First-principles data

Cl substituted for Si at the Σ3 (112)[1-10] STGB in cubic fluorite-type CoSi2, Si substitutional site, 1.0 Å off the boundary plane, 1 solute/1.04 nm²
functional: DFT-r2SCAN
remark: not checked against measurements
segregation energy from substitutional solution in the CoSi2 bulk (negative when the solute is bound): -0.59 eV